glassy La₂Si₂O₇, reaction La-O + H2S → La-SH + H-O of one molecule with one La-O bond, at a typical 2.43 Å La–O bond (attacked La with CN = 6 to O, leaving O bound to 1 Si + 2 La, angles 116° and 136° to the bond), initial state with the molecule next to it
functional: r2SCAN+rVV10
remark: a learned potential made the glass; other bonds change too
distance from the attacked La to the leaving O: 2.53 Å
distance from the attacked La to the molecule's S: 3.15 Å
distance from the molecule's S to the transferred H: 1.34 Å
distance from the leaving O to the transferred H: 3.02 Å